{"compound": "ZnMgO₂", "space_group": "P4/mmm", "system": "(110) in-plane biaxial strain of +0.8%", "method": "LDA", "average volume per atom [Å³/atom]": 9.5}
{"compound": "CsNa3Cl4", "space_group": "Pm-3m", "method": "LDA", "CBM effective mass [m0]": 0.41}
{"compound": "B2 CdSc", "method": "PBEsol", "average volume per atom [Å³/atom]": 21.2}
{"compound": "sodium zinc antimonide (NaZnSb)", "space_group": "P4/nmm", "system": "(001) in-plane biaxial strain of +2%", "method": "PBEsol", "mean density of states in a window of roughly ±0.2 eV centred on E_F [states/eV per atom]": 0.135, "intraband plasma frequency ω_p (isotropic average) [eV]": 1.870, "ω_p (basal plane) [eV]": 2.251, "c-axis Drude plasma frequency [eV]": 0.598, "(ρλ)_avg over directions [10⁻¹⁶ Ω m²]": 75.98, "ρλ figure of merit for basal-plane transport [10⁻¹⁶ Ω m²]": 55.34}